Computed values

NMe3 adsorbed on bare Rh(111), adsorbed without dissociation, 1.01/nm²
functional: rev-vdW-DF2
remark: the same calculation in r2SCAN+rVV10 missed its lab check
adsorption energy E_ads (negative = exothermic): -1.33 eV

SiCl3OH on tetragonal WSi2(112) with Si termination
functional: r2SCAN+rVV10//rev-vdW-DF2
remark: the same calculation in rev-vdW-DF2 missed its lab check
E_ads (negative if bound): -0.59 eV
energy of formation from H2O(g), SiH4(g), HCl(g) and H2(g): -4.08 eV

HN(CH3)2/HfSi(210) (Si termination, lattice parameters b < c < a)
functional: r2SCAN+rVV10//rev-vdW-DF2
remark: the same calculation in rev-vdW-DF2 missed its lab check
E_ads (negative if bound): -1.65 eV
formation energy (gas-phase references: CH4, NH3, H2): 0.46 eV

Si2Cl6 on Ge(100)-(2×1) with each dimer atom capped by a single Cl, adsorbed without dissociation, 0.78/nm²
functional: rev-vdW-DF2//r2SCAN+rVV10
remark: not checked against measurements
adsorption energy E_ads (negative = exothermic): -0.34 eV

Hf(NMe2)4 adsorbed on amorphous Si3N4 with 4.3 NH2 and 4.3 NH per nm², adsorbed without dissociation, 0.86/nm²
functional: RPBE-D3//r2SCAN+rVV10
remark: not checked against measurements; one small patch, and a learned potential made the glass; the surface is metastable, as it has a lower form; a bond of the surface opens
adsorption energy E_ads (negative = exothermic): -1.70 eV

N2H4 on partially silylated alpha-cristobalite SiO2(101) with 2.4 OSiMe3 and 2.4 OH per nm², adsorbed without dissociation, 0.61/nm²
functional: HSE06-D3//r2SCAN+rVV10
remark: not checked against measurements; one of several forms of this termination
adsorption energy E_ads (negative = exothermic): -0.85 eV

SiMe3Cl adsorbed on fluorinated monoclinic HfO2(-111), with 18.3 F per nm², adsorbed without dissociation, 0.76/nm²
functional: rev-vdW-DF2//r2SCAN+rVV10
remark: not checked against measurements; the surface is metastable, as it has a lower form; a bond of the surface opens
adsorption energy E_ads (negative = exothermic): -0.73 eV

adsorbed TiCl4 on a bare β-Ga2O3 (010) surface, adsorbed without dissociation, 0.73/nm²
functional: HSE06-D3//r2SCAN+rVV10
remark: not checked against measurements; partly dissociated, with a bond stretched by over 18%; the surface is metastable, as it has a lower form; a bond of the surface opens
adsorption energy E_ads (negative = exothermic): -3.58 eV

tmeda adsorbed on Si-terminated CoSi2(111) precovered with 2.7 Co per nm², 1.12 nm² cell, tmeda: tetramethylethylenediamine
functional: r2SCAN+rVV10//rev-vdW-DF2
remark: the same calculation in rev-vdW-DF2 missed its lab check on clean surfaces; may include the slab's own magnetism
E_ads (negative if bound): -2.32 eV
E_ads − E_ads(clean surface), positive if weaker: -0.45 eV

Cu(hfac)2 adsorbed on Cu(111), hfac: hexafluoroacetylacetonate
functional: r2SCAN+rVV10//rev-vdW-DF2
remark: the same calculation in rev-vdW-DF2 missed its lab check
E_ads (negative if bound): -2.08 eV
E_form (ref. Cu(s), H2O(g), CH4(g), HF(g), H2(g)): 19.84 eV

TiCl4 on clean α-Al2O3(1-102), adsorbed without dissociation, 0.82/nm²
functional: r2SCAN+rVV10
remark: not checked against measurements
adsorption energy E_ads (negative = exothermic): -3.01 eV

HI adsorbed on RhSi(011) (MnP type, b < a < c setting) with Si termination
functional: rev-vdW-DF2
remark: this method missed its lab check; some starts fell apart, so it may be short-lived
E_ads (negative if bound): -0.47 eV

MoOCl4 over Ir(111) partly covered by a (2×2) O adlayer of one-quarter monolayer in fcc threefold hollows, adsorbed without dissociation, 0.98/nm²
functional: r2SCAN+rVV10
remark: not checked against measurements; at best metastable, as a reacted form is lower in r2SCAN+rVV10
adsorption energy E_ads (negative = exothermic): -2.28 eV

Mo(CO)6 adsorbed on bare monoclinic ZrO2(-111), coverage 0.75 per nm², intact
functional: RPBE-D3//r2SCAN+rVV10
remark: not checked against measurements
adsorption energy E_ads (negative = exothermic): -0.55 eV

benzene adsorbed on Ru(0001), with a full layer of H in fcc hollows, coverage 0.99 per nm², intact
functional: rev-vdW-DF2
remark: not checked against measurements
adsorption energy E_ads (negative = exothermic): -0.47 eV

CH3NH2* on the Si-terminated hexagonal MoSi2(10-11) surface
functional: r2SCAN+rVV10//rev-vdW-DF2
remark: the same calculation in rev-vdW-DF2 missed its lab check
E_ads (negative if bound): -1.44 eV
formation energy (gas-phase references: CH4, NH3, H2): -0.29 eV

N2H4* on F-precovered Mo(110), 7.1 F nm⁻², 1.12 nm² surface supercell
functional: optB88-vdW//rev-vdW-DF2
remark: the same calculation in rev-vdW-DF2 missed its lab check on clean surfaces; the layer rearranges into a higher form than its reference, and a lower one may exist
E_ads (negative if bound): -1.82 eV
E_ads − E_ads(clean surface), positive if weaker: -0.11 eV

HNEtMe adsorbed on Si(100)-(2×1), with one H on each dimer atom, coverage 0.85 per nm², intact
functional: HSE06-D3//r2SCAN+rVV10
remark: not checked against measurements
adsorption energy E_ads (negative = exothermic): -0.37 eV

Si(OEt)4 adsorbed on TiN(111), with a full layer of O in the places of the next N, and H on one O in three, adsorbed without dissociation, 0.62/nm²
functional: r2SCAN+rVV10
remark: not checked against measurements; an idealized termination
adsorption energy E_ads (negative = exothermic): -1.28 eV

CH3CH2CH3 surface species on an Al3Ta(110) slab with aluminum termination
functional: optB88-vdW//rev-vdW-DF2
remark: the same calculation in rev-vdW-DF2 missed its lab check
E_ads (negative if bound): -0.35 eV
ΔE_form (ref. CH4(g) and H2(g)): 0.98 eV

CH3Cl adsorbed on Sc/Si-terminated ScSi(010) (axes c < a < b)
functional: optB88-vdW//rev-vdW-DF2
remark: the same calculation in rev-vdW-DF2 missed its lab check; the program warned about an electronic state
E_ads (negative if bound): -0.67 eV
formation energy (gas-phase references: CH4, HCl, H2): 0.15 eV

OH adsorbed on Si0.5Ge0.5(100), with OH on each dimer's Si and H on its Ge, on alternate sides of the row, adsorbed without dissociation, 0.82/nm²
functional: ωB97M-V//r2SCAN+rVV10
remark: not checked against measurements; one random arrangement of the alloy; a bond of the surface opens
adsorption energy E_ads (negative = exothermic): -3.12 eV

Ti(CH3CH(CH3)O)4 adsorbed on the Al-terminated Al3Ti(110) surface
functional: RPBE//rev-vdW-DF2
remark: the same calculation in rev-vdW-DF2 missed its lab check
E_ads (negative if bound): -0.32 eV
E_f (vs. Ti(s), CH4(g), H2O(g), H2(g)): 6.44 eV

CH3CH2CH3 adsorbed on Hf/N-terminated HfN(100)
functional: r2SCAN+rVV10//rev-vdW-DF2
remark: the same calculation in rev-vdW-DF2 missed its lab check; the program warned about an electronic state
E_ads (negative if bound): -0.55 eV
ΔE_form (ref. CH4(g) and H2(g)): 0.96 eV